Simulation summary

With r2SCAN+D3(BJ), we obtain for ScBi3Se2Te4 (space group Pm) a maximum zone-centre vibrational frequency of the computational cell of 221.8 cm-1.
Calculations on LaY3Se6 (space group Fdd2) with HSE06 hybrid DFT yield a maximum zone-centre vibrational frequency of the computational cell of 229.9 cm-1 and an E_mix (ref. La2Se3 and Y2Se3, both Fddd) of 19.49 meV per atom.